Q: What does HISS give for an O vacancy with added NH near the interface of amorphous La2O3 on amorphous SiO2 (1.8 Å into the amorphous La2O3 from interface 1) (remark: one site in one model; the glass itself may hold the carrier; the passivant doesn't stay bonded at the defect; its depth differs with its charge; the same calculation in HSE06 missed its lab check)?
A: The transition level above valence band of amorphous La2O3 (0/-2) is 4.59 eV.